initially bare Al(110), then modified (added O: 8.9 per nm²), recoil ejection of O from the surface, kick along the outward normal to the O atom, which has 2 O-Al bonds to the surface and is outermost, 0.90 nm² cell at 0 K, one trajectory after a recoil of 11.0 eV / r²SCAN molecular dynamics / pull-back force on O at 4.78 fs 4.88 eV/Å / pull-back force on O at 10.17 fs 5.84 eV/Å / pull-back force on O at 15.67 fs 4.13 eV/Å / pull-back force on O at 23.82 fs 1.93 eV/Å / pull-back force on O at 33.53 fs 1.62 eV/Å / pull-back force on O at 45 fs 1.16 eV/Å
initially bare TiN(100), then modified (added O: 11.2 per nm²), recoil ejection of O from the surface, kick along the outward normal to the O atom, which has 2 O-Ti bonds to the surface and is outermost, 0.71 nm² cell at 0 K, one trajectory after a recoil of 10.04 eV / r²SCAN molecular dynamics / pull-back force on O at 67.96 fs 0.22 eV/Å